r2SCAN gives SrCuGe3 (space group Fmm2, No. 42) a K_0 of 71 GPa. SevenNet-0 (machine-learned potential) gives CaRu2SO5 (space group Cm, No. 8) a K_0 of 80 GPa.